r2SCAN predicts that BaPdPtIn₂ [P4/nmm, tetragonal] has a field gradient Vzz (Ba) of 0.75 ×10²¹ V/m², a field gradient's asymmetry (Ba) of 0.00, a quadrupole coupling size (Ba) of 4.27 MHz, a highest NQR line (Ba) of 2.14 MHz, a field gradient Vzz (Pd) of 8.50 ×10²¹ V/m² and a field gradient's asymmetry (Pd) of 0.00.
r2SCAN+rVV10 predicts that Ba₂InBi₂ [P4/mbm, tetragonal] has a field gradient Vzz (Ba) of 3.87 ×10²¹ V/m², a field gradient's asymmetry (Ba) of 0.00, a quadrupole coupling size (Ba) of 22.1 MHz, a highest NQR line (Ba) of 11.0 MHz, a field gradient Vzz (In) of -9.96 ×10²¹ V/m² and a field gradient's asymmetry (In) of 0.00.
r2SCAN+rVV10 predicts that AuScTe₂ [P4̄2₁m, tetragonal] has a field gradient Vzz (Sc) of -1.98 ×10²¹ V/m², a field gradient's asymmetry (Sc) of 0.84, a quadrupole coupling size (Sc) of 10.5 MHz, a highest NQR line (Sc) of 2.08 MHz, a field gradient Vzz (Te) of 21.9 ×10²¹ V/m² and a field gradient's asymmetry (Te) of 0.96.
r2SCAN predicts that Ac2MgHfS6 [P21/c] has a field gradient Vzz (Mg) of 0.65 ×10²¹ V/m², a field gradient's asymmetry (Mg) of 0.84, a quadrupole coupling size (Mg) of 3.11 MHz, a highest NQR line (Mg) of 0.845 MHz, a field gradient Vzz (Ac) of -14.3 ×10²¹ V/m² and a field gradient's asymmetry (Ac) of 0.38.
r2SCAN gives Mg₂FeGe₂ [C2/m, monoclinic] a field gradient Vzz (Fe) of -3.13 ×10²¹ V/m² and a field gradient's asymmetry (Fe) of 0.68.
r2SCAN+rVV10 predicts that KNb₂Cl₁₁ [P1̄, triclinic] has a field gradient Vzz (K) of -0.54 ×10²¹ V/m², a field gradient's asymmetry (K) of 0.58, a quadrupole coupling size (K) of 0.789 MHz and a highest NQR line (K) of 0.416 MHz.
r2SCAN predicts that InGa₂F₉ [P321, trigonal] has a field gradient Vzz (In) of -6.83 ×10²¹ V/m², a field gradient's asymmetry (In) of 0.00, a quadrupole coupling size (In) of 128 MHz, a highest NQR line (In) of 21.3 MHz, a field gradient Vzz (Ga) of -0.54 ×10²¹ V/m² and a field gradient's asymmetry (Ga) of 0.00.
r2SCAN predicts that Rh3AuGa2 [P4/mmm] has a field gradient Vzz (Ga) of 0.26 ×10²¹ V/m², a field gradient's asymmetry (Ga) of 0.00, a quadrupole coupling size (Ga) of 1.06 MHz and a highest NQR line (Ga) of 0.528 MHz.